First-principles data

With LAK with a full core hole on r²SCAN geometries, we obtain for the mean spectrum of 8 random O atoms in amorphous InGaZnO4 (defect-free, quenched sample 3, 1 eV broadening, energy scale calibrated to ZnO's measured peak) (remark: such values missed their lab check; a learned potential made the glass) an oxygen K-edge photoabsorption onset (defined by σ reaching 0.25 Mb) of 532.06 eV, an O K-edge XAS centroid (528–548 eV) of 538.54 eV, an O K-edge XAS peak position (1st of 2 peaks) of 534.4 eV and an O K-edge XAS peak position (peak 2 of 2) of 537.9 eV.